{"compound": "Li4Al3GaC4", "space_group": "P-43m", "method": "PET-OMAD-S (machine-learned potential)", "formation energy per atom [eV per atom]": -0.07}